Computed values

Within r²SCAN ΔSCF on r²SCAN+rVV10 geometries, a surface Ru atom (bonded to 6 Al and 4 Ru, and to 2 C of the adsorbate; 0.2 Å above the adsorbate-free surface's top heavy atom) beside intact adsorbed Mo(CO)6 on pristine RuAl (110) facet (coverage 1.00 per nm²) (remark: its lab check passed, but had no case like this; at best metastable, as a reacted form is lower) is found to have a Ru 3d5/2 binding energy shift relative to the substrate peak of 0.51 eV, an initial-state contribution to the Ru 3d5/2 core-level shift relative to the substrate peak of 0.45 eV and a final-state relaxation term in BE(Ru 3d5/2) − BE(substrate Ru 3d5/2) of 0.06 eV.